crystal & symmetry & theory & remark & result \\
\hline
beryllium sulfide (BeS) & P42/mnm & PBEsol & without LO-TO splitting & highest zone-center phonon frequency 631 cm-1 \\
MgInGaO4 & R3m & HSE06 & - & calculated smallest direct gap 3.880 eV \\